Calculated properties

| crystal | symmetry | case | method | remark | result |
|---|---|---|---|---|---|
| amorphous In-Ga-Zn-O (In:Ga:Zn = 10:1:1) | - | O atom (bonded to 3 In and 1 Ga; 3.46 Å from the defect) at an O vacancy (charge 0; the missing O was bonded to 2 Ga and 1 Zn; nearest metals Ga at 1.5 Å, Ga at 1.7 Å, Zn at 2.1 Å, Ga at 3.2 Å and In at 3.5 Å) | DFT (r2SCAN) | not checked against measurements; a learned potential made the glass; it may ionize in a larger cell; with the core hole its sign may differ | initial-state O 1s core-level binding energy shift relative to the O average in the defect-free film -0.05 eV; change in the atom's initial-state O 1s binding energy on introducing the defect -0.10 eV |
| amorphous InGaZnO4 with 6.9 OH per nm² | - | band of the bend of OH bonded to Ga (mixed with the bend of OH bonded to two Zn; the higher in wavenumber of 2 such; one mode per cell) at the reacting site before the step O-H* + O-AlMe2* → (O)2AlMe* + CH4 (earlier: AlMe3 monomer binds at O-H and loses Me as CH4), 1.2 nm² cell | DFT (PBEsol) | not checked against measurements; one small patch, and a learned potential made the glass | integrated IR absorption intensity per cell, polarised along the surface normal 1.8 km/mol |
| Bi<sub>3</sub>SbTe<sub>6</sub> | R-3m | Mn interstitial (Mn<sub>i</sub>), ordered alloy, at the chemical-potential limit that minimizes the defect formation energy, μ_Mn = -1.04 eV referenced to the element | r²SCAN+rVV10 with HSE06 band edges | a lower state may be missing; not checked against measurements | E<sub>f</sub>(q = +2, E<sub>F</sub> = E<sub>VBM</sub>) 0.02 eV; defect formation energy at mid-gap 0.72 eV |
| rutile GeO2 | P42/mnm | As on Ge's site next to As on Ge's site, charge +1, spin 1/2, about C2v symmetry | PBEsol on HSE06 geometries | this charge is never the stable one | total arsenic spin population 0.26 electrons; total germanium spin population 0.12 electrons; total oxygen spin population 0.63 electrons |